Simulation summary

Formula, Case, Theory, Remark, Quadrupole coupling eQVzz/h of ⁴⁷Ti [MHz], Field-gradient asymmetry η
rutile TiO₂, "nickel at the titanium position, charge +1, spin 1/2, about C1 symmetry, nucleus: Ti with 6 O at 1.82 to 2.24 Å, 2.24 Å from the atom with the most spin", HSE, not checked against measurements; this charge is never the stable one; the ground state is unsure, 23.8, 0.87